{"compound": "Al7BN8", "space_group": "Cm", "system": "point defect Mn(Al), ordered alloy, Wyckoff position 4b coordinated by 4 N atoms at 1.90 Å on average, in the growth limit that minimizes the defect formation energy, with Mn and Al chemical potentials of -0.43 and -2.23 eV referenced to the pure elements", "method": "r²SCAN with HSE06 band edges", "remark": "the host itself is unstable; the chemical potentials are unsure; not checked against measurements", "E_f(q = +2, EF = E_VBM) [eV]": -2.38, "E_f(q = +1, EF = E_VBM) [eV]": -0.74, "E_f(q = 0, EF = E_VBM) [eV]": 1.15, "E_f(q = -1, EF = E_VBM) [eV]": 3.78, "E_f(q = -2, EF = E_VBM) [eV]": 8.59, "ΔHf (EF = E_VBM + Eg/2) [eV]": 1.15}